## CHC(C)C(ads) → CCC(ads) + CH(ads) on Ru(10-15)
RPBE//rev-vdW-DF2 results
activation energy from the adsorbed reactant: 0.62 eV

## the reaction CH3CH2CH3* → CH3CH2CH2* + H* on Mo(110)
optB88-vdW//rev-vdW-DF2 results
remark: the same calculation in rev-vdW-DF2 missed its lab check
activation energy from the adsorbed reactant: 0.85 eV
ETS relative to the gas-phase reactant: 0.41 eV

## SiHF(ads) → SiH(ads) + F(ads) on the Rh(111) surface
RPBE//rev-vdW-DF2 results
activation energy from the adsorbed reactant: 1.25 eV